1. hexagonal BaP (P-62m, No. 189): diffusion Monte Carlo on cohesion (with LDA's fixed nodes, against r²SCAN+rVV10) cohesive energy correction ΔE_coh from diffusion quantum Monte Carlo -0.34 eV atom⁻¹